Calculated properties

Within r2SCAN meta-GGA, the recoil ejection of Cl from the surface of (110) surface of tungsten, initially bare, with 10.6 chlorine atoms added per square nanometer (Cl recoil perpendicular to and away from the surface, outermost site, 1 Cl–W surface bond, cell area 0.85 nm², 0 K) is found to have an initial length of the Cl–W bond to the surface of 2.38 angstrom, a pre-recoil Bader charge QB of the Cl that receives the kick of -0.56 e and an average net atomic charge (Bader) per W atom bonded to it before the recoil is applied of 0.35 e.